Simulation summary

| formula | symmetry | case | method | theoretical electronic band gap [eV] | experiment |
|---|---|---|---|---|---|
| NaLaTiSnO6 | P4/mmm, #123 | 2 + 2 superlattice | DFT (PBE) | 2.00 | - |
| ZnIn2S4 | - | free-standing 2D crystal | DFT (PBEsol) | 0.00 | - |
| BiSbTe3 | - | free-standing 2D crystal, two layers, parallel, Te over a deeper Te | PBE+D3(BJ) | 0.45 | - |
| SrBaHfSnO6 | P4mm | 1 + 1 superlattice | DFT (PBEsol) | 2.85 | - |
| Sn2Ge2SSeTe2 | Pm, #6 | 4 + 4 superlattice | DFT-LDA | 0.17 | - |
| LaCeCu2Sn2 | P-3m1 | 1 + 1 superlattice | DFT (PBE) | 0.00 | - |
| Mg3Sn3S4Se2 | P2/c | 2 + 2 superlattice | DFT (r2SCAN) | 0.93 | - |
| CuAu-type In0.5Ga0.5P | - | - | HSE06@PBE | 1.77 | In0.5Ga0.5P (alloy, F-43m): band gap = 1.85 eV (direct) |